Computed values

With r2SCAN, we obtain for Ga5O7(OH) (P63mc) a highest polar longitudinal frequency of 3562 cm-1.
With r²SCAN and r²SCAN+rVV10, we obtain for NaBr·2H2O (P21/c) a highest polar longitudinal frequency of 3687 cm-1.
Calculations on MnInAlTe4 (I-4) with r²SCAN+rVV10 and PBEsol+U yield a highest polar longitudinal frequency of 324 cm-1.
Calculations on C5H9N2O8Tb (C2221) with r²SCAN and r²SCAN+rVV10 yield a highest polar longitudinal frequency of 3483 cm-1.
With r2SCAN, we obtain for GaSnO(BO3) (Pnma) a highest polar longitudinal frequency of 1336 cm-1.
With r²SCAN and r²SCAN+rVV10, we obtain for Sr5Sn2P6 (Pbam) a highest polar longitudinal frequency of 336 cm-1.
With r2SCAN, we obtain for CaGa2As2O7 (R32) a highest polar longitudinal frequency of 979 cm-1.
Calculations on MgZnTe2 (P3m1) with r²SCAN and r²SCAN+rVV10 yield a highest polar longitudinal frequency of 295 cm-1.